DFT results

r²SCAN+rVV10 run on bare Si0.5Ge0.5(100), with buckled dimers (p(2×2)), surface Si atom (bonded to Si and 2 Ge, and to In of the adsorbate; 0.4 Å below the adsorbate-free surface's top heavy atom) beside reacted InMe3 (split into CH3In (on Ge and Si), CH3 (on Ge) and CH3 (on Si)), coverage 0.82 per nm² (remark: one random arrangement of the alloy; other products may be lower) finished: length of the Si–Si bond = 2.38 Å, length of the shortest silicon–germanium bond = 2.44 Å, longest Si–Ge bond length = 2.46 Å, d(Si–In_ads) = 2.63 Å
rev-vdW-DF2 run on isolated Pt adatom on graphene under 1.5% biaxial tensile strain (remark: the same calculation in r2SCAN+rVV10 missed its lab check on barriers) finished: minimum activation energy for surface diffusion by hopping = 0.154 eV
DD-RSH-CAM run on Al3GaP4 in P-43m, #215, boron in an interstitial position (B_i), alloy with ordered site occupancies (remark: a lower state may be missing; this method missed its lab check) finished: maximum stable charge state, q_max = 3 e, lowest charge state that is stable = -1 e
RPBE//r²SCAN+rVV10 run on (0001) face of 4H-SiC with one OH bound to each top Si atom, reaction O-H* + WF6 → O-WF5* + HF (first ligand exchange), in-plane supercell area 0.98 nm² (remark: r2SCAN+rVV10 missed its lab check on barriers; a lower path may exist; on the hexagonally stacked one of this polytype's two terraces) finished: E_a from the adsorbed state = 1.88 eV, relative energy of the transition state (zero = separated reactants) = 2.04 eV, reverse activation barrier, largest minimum-to-saddle rise = 0.98 eV, overall reaction barrier, maximum energy rise from any state to a subsequent state, including product desorption = 2.04 eV
r²SCAN with a full core hole run on amorphous In-Zn oxide (In:Zn = 1:2), O atom (neighbours Zn at 1.96 Å (which has 4 O), Zn at 2.00 Å (4 O), Zn at 2.12 Å (5 O), In at 2.23 Å (6 O)), defect-free, quenched sample 4, 1 eV broadening, energy scale calibrated to ZnO's measured peak (remark: not checked against measurements; a learned potential made the glass) finished: O K-edge absorption cross section at the 1st of 2 peaks = 1.22 Mb, O K-edge XAS peak cross-section (peak 2 of 2) = 0.77 Mb
r²SCAN+rVV10 run on hydroxylated bixbyite In2O3(111) with 3.4 bridging OH/nm², reaction O-H* + Ti(NMe2)4 → O-Ti(NMe2)3* + HNMe2 (first ligand exchange), in-plane supercell area 1.78 nm² (remark: not checked against measurements) finished: binding energy before reaction (negative if bound) = -1.75 eV, E_rxn at the most stable site found (separated products vs. separated reactants) = -2.14 eV
ωB97M-V/SMD//B3LYP-D4 with no outer waters run on [Mn(CH2N5)(OH)(H2O)4] dissolved in water, distorted octahedral, sextet, ligand bound by 1 ring N; ligand, in any protonation state: 5-aminotetrazolate finished: HOMO eigenvalue = -8.477 eV, LUMO energy (may be a diffuse state) = 0.575 eV, solvation energy ΔE_solv in implicit solvent = -169.9 kJ mol⁻¹, electric dipole moment = 11.19 D
r²SCAN ΔSCF on HSE06 geometries run on amorphous Al2O3/amorphous SiO2 heterostructure, O atom (bonded to 3 Al at 1.76 to 1.81 Å; 3.2 Å from the defect's centre; 0.3 Å into the amorphous Al2O3 from the interface) at interstitial H (charge +1; 1.5 Å into the amorphous SiO2 from the interface) in a stack (remark: atoms' shifts narrowly missed their lab check; one small model of the interface; includes a wider rearrangement of the stack; not converged with the cell's size) finished: O 1s BE shift vs. the same atom without the defect = 0.11 eV